Simulation summary

With PET-MAD-S 1.6 (machine-learned potential), we obtain for the (010) surface of ScIn2GaN4 (space group C2/m) (6.4 Å film) a surface energy σ of 1.85 J m⁻².